As$_{2}$BiSbSc$_{2}$Y$_{2}$ (Pm, no. 6) by DFT-PBEsol -> volume 24.4 Å3/atom
Ge$_{3}$Ni$_{2}$Zr (I4/mmm, no. 139), bismuth dopant on a germanium site (5-fold site), 1/12 substitution by DFT-r2SCAN -> substitution energy 1.94 eV